Calculated properties

Fe2 Mg8 O11 in C222, #21 was studied in r2SCAN, where its bulk modulus B0 equals 164 GPa.

Ga2 Mn3 Ni7 Sc6 in C2/m, #12 was studied in r2SCAN, where its shear modulus G equals 66 GPa and its Young modulus equals 168 GPa.

a (321)-oriented silicon(IV) oxide surface in I-43m, #217 was studied in r2SCAN+rVV10 (remark: perhaps lowered by a distortion), where its surface energy per unit area equals 1.42 J/m^2. Experiment gives SiO2 (phase not stated) a mean surface energy of 0.3 J/m².

U2TiC2 in C2/m was studied in r2SCAN, where its largest local moment equals 1.09 μB, its saturation magnetization equals 0.00 T and its magnitude of the spin polarization at the Fermi level equals 0.00 %.

Within r2SCAN, Ba2SnMo2N4 in I4/mmm is found to have a cell volume per atom of 18.4 A^3/atom.

Al1 Cd1 Sb1 Se1 in Pca2_1, #29 (light: sun, lifetime: 1, gap: G0W0, bands: semilocal) was studied in AMSET (on r2SCAN's bands), where its electron mobility in the cell equals 637.2 cm²/Vs and its μh in the photovoltaic cell equals 98.4 cm²/Vs.

MnGe2 in I4/mcm was studied in r2SCAN, where its cell volume per atom equals 15.2 A^3/atom.

S1 Sn1 Zn1 in P2_1, #4 was studied in r2SCAN+rVV10, where its density equals 4.91 g/cm³, its energy above the convex hull of competing phases equals 65 meV/atom and its cohesive energy (E_coh) equals 3.33 eV per atom.

Within r2SCAN, Ga1 Hf1 O5 Sc1 in Cmc2_1, #36 is found to have a density of 6.12 g/cm³ and an energy above the convex hull of competing phases of 80 meV/atom.

a (111)-oriented Co6 Ni1 Ta1 surface in P4/mmm, #123 was studied in r2SCAN, where its surface energy per unit area equals 2.73 J/m^2.

Within r2SCAN+rVV10, F1 O4 P1 Sn2 in P2_1/c, #14 is found to have a formation enthalpy of -2.10 eV per atom.

Mg3 P4 Y2 in P2_1/c, #14 was studied in r2SCAN+rVV10, where its density equals 3.30 g/cm³, its energy above the convex hull of competing phases equals 38 meV/atom and its cohesive energy (E_coh) equals 4.40 eV per atom.